DFT results

| formula | symmetry | case | method | remark | result |
|---|---|---|---|---|---|
| Ti₄AsSb₂Bi | P2/m, no. 10 | - | DFT-r2SCAN | - | density of electronic states g(E) within roughly 0.2 eV on either side of the Fermi level 0.654 states/eV per atom |
| PbMnZnF6 | P312 | - | rSCAN | - | net magnetization 0.56 Bohr magnetons per atom |
| Ag₆AsPS₈ | Pm, no. 6 | - | DFT-r2SCAN | - | ΔHf -0.22 eV/atom |
| Fe₅Pt₄Pd | Pmmm, no. 47 | - | r²SCAN-L | - | net magnetization 1.63 Bohr magnetons per atom |
| Ba₅Hf₄O₁₃ | I4/mmm, no. 139 | uniaxially strained by +2% along [001], zero transverse strain | DFT-HSE06 | - | theoretical minimum direct energy gap 5.341 eV |
| FeCo2Ni | P4/mmm | - | RPA@PBEsol | doubtful: it includes the strain energy of another functional's geometry | ΔHf -0.03 eV/atom |
| Ti2Cu3Ni | Cmmm | on the lattice of Ti2Cu3Al | DFT-HSE06 | - | net magnetization 0.51 Bohr magnetons per atom |
| Ta3Au | Cmmm | at 8 GPa | EAM (force field) | doubtful: it relaxed to a cell whose proportions differ from the given one's by over 8% | K0 197 GPa |
| MgScSi6 | P4/mmm | on the lattice of MgScGa6 | DFT-HSE06 | - | density of electronic states g(E) within roughly 0.2 eV on either side of the Fermi level 0.296 states/eV per atom |
| IrCoCu₂Al₆ | P3m1, no. 156 | - | DFT-r2SCAN | - | length of lattice vector a 4.095 angstrom; c-axis lattice parameter 10.03 angstrom; calculated density 6.156 g cm⁻³; mean nearest-neighbour (NN) spacing 2.433 angstrom |
| La4In2O | I4/mmm | - | DFT-HSE06 | - | cell volume per atom 30.3 A^3/atom |
| C₆H₁₈Si₂Te | C2/c, no. 15 | - | PBE0 | - | theoretical band gap 5.62 eV |